Within HSE06, an oxygen–vacancy defect pair (O_N–Va_Ga) in wurtzite gallium nitride (P63mc, hexagonal) (charge +1, spin 3/2, about Cs symmetry, nucleus: Ga with 4 N at 1.93 to 1.94 Å, 1.93 Å from the atom with the most spin, mean of 2 alike, the lower in isotropic coupling's size of 2 such) (remark: a state with opposed spins is lower; the ground state is unsure; the isotropic part lacks core polarization) is found to have a smallest-magnitude principal value of the ⁶⁹Ga hyperfine tensor of -34.8 MHz, a ⁶⁹Ga A-tensor eigenvalue of intermediate magnitude of -35.1 MHz and a principal value of A(⁶⁹Ga) with the greatest magnitude of -36.0 MHz.
Interstitial O in beta-Ga2O3 (C2/m) (charge -1, spin 1/2, about Ci symmetry, nucleus: Ga with 6 O at 1.93 to 2.15 Å, 2.53 Å from the atom with the most spin, mean of 2 alike) was studied in HSE06 (remark: this charge is never the stable one; the isotropic part lacks core polarization), where its smallest-magnitude principal value of the ⁶⁹Ga hyperfine tensor equals -31.7 MHz, its ⁶⁹Ga A-tensor eigenvalue of intermediate magnitude equals -32.2 MHz and its principal value of A(⁶⁹Ga) with the greatest magnitude equals -34.6 MHz.